## TaNbSi2P2 in P4mm
DFT-r2SCAN results
cell parameter a: 3.426 Å
cell parameter along the c axis: 7.735 Å

## InGa2AlO6 in C2/c, (110) surface, 13.0 Å film
PBEsol+D3 results
conduction band minimum below the vacuum level: 4.67 eV

## Hf3TiIn(110) in Cmcm, 8.1 Å film
r²SCAN+SOC results
remark: doubtful: it includes the strain energy of another functional's geometry
surface energy: 1.87 J/m^2

## KSnH(100) in Ama2, 14.0 Å film
DFT-HSE06 results
E_vac − E_VBM: 2.91 eV

## Nb2W4Mo3 in P-3m1, (10-10) surface, 7.8 Å film
DFT-PBEsol results
E_vac − EF: 4.14 eV

## BaScAuS3(010) in P21/m, 5.9 Å film
HISS results
computed VBM–CBM gap: 2.47 eV

## Ta4Mo in I4/m
DFT-r2SCAN results
electronic DOS in a window of about ±0.2 eV centered on the Fermi energy: 0.978 states/eV per atom

## double perovskite calcium magnesium tungstate(010), 8.3 Å film
DFT-HSE06 results
computed VBM–CBM gap: 3.58 eV

## GaAlS2Se(010) in Cm, 11.2 Å film
DFT-PBEsol results
surface energy: 0.39 J/m^2

## YSc2ZrSb2 in I4mm
r²SCAN+SOC results
electronic DOS in a window of about ±0.2 eV centered on the Fermi energy: 0.960 states/eV per atom

## Sc4InSnC2 in P-6m2
r²SCAN+SOC results
electronic DOS in a window of about ±0.2 eV centered on the Fermi energy: 0.324 states/eV per atom

## Pd8SnSb2(100) in C2/m, 13.8 Å film
PET-MAD-S 1.6 (machine-learned potential) results
surface energy: 1.03 J/m^2

## PdCu2Sn2 in P-6m2
DFT-r2SCAN results
computed VBM–CBM gap: 0.00 eV

## VFe2Pt6 in Fmmm
DFT-r2SCAN results
remark: doubtful
formation energy: -0.43 eV atom⁻¹

## TiFeIrGa in F-43m, ruthenium atom occupying an iridium lattice site (Ru_Ir), 1 in 8
DFT-PBEsol results
electronic DOS in a window of about ±0.4 eV centered on the Fermi energy: 0.398 states/eV per atom

## Hf2Sn2S5Se3 in P3m1, neutral vacant sulfur site (Va_S) (site 5 of 5), 48-atom cell
DD-RSH-CAM results
remark: doubtful: the moment doesn't fit the electron count, so bands are partly filled on this k-mesh
computed maximum gap around the Fermi energy: 0.460 eV
computed HOMO-LUMO energy gap ΔEHL: 0.000 eV
total spin moment ms of the cell: 1.5 Bohr magnetons
maximum spin magnetic moment on a single atom: 0.129 Bohr magnetons